First-principles data

Task: estimate the r²SCAN+rVV10 result for La2SnBr2 [R-3m, no. 166].
Answer: volume per atom 36 Å^3/atom